Q: What does r2SCAN meta-GGA give for the calcium copper tin arsenide Ca2CuSn2As [R3m]?
A: The net spin moment is 0.0 μB per atom.